DFT results

substrate-free TiO$_2$ film (tetragonal rutile, P42/mnm) with (110) orientation and 6 layers of cations, Sr-doped on Ti sites in a 2×1 cell, 1 Sr and 1 O vacancy per 38 Å² cell, bare, dopants in the middle layers / one-shot HSE06 on r2SCAN+rVV10 orbitals and geometries (remark: not checked against measurements) / solution energy (taking up rock-salt SrO and giving off rutile TiO2) 0.889 eV per Sr
substrate-free ZrO$_2$ film 6 cation layers thick, cut parallel to the (001) plane of the antipolar Pbca crystal, 1 Sr on Zr sites and 1 O vacancy per 53 Å² cell, dopants in the innermost layers, clean surfaces, indices of the 10.1 × 5.3 × 5.1 Å bulk cell / LDA on r2SCAN+rVV10 geometries (remark: not checked against measurements; the doped film is only metastable; includes a rearrangement of a face) / solution energy relative to rock-salt SrO and monoclinic ZrO$_2$ 0.719 eV per Sr / magnitude of the change in the vacuum-level step ΔE$_{vac}$ due to doping 0.28 eV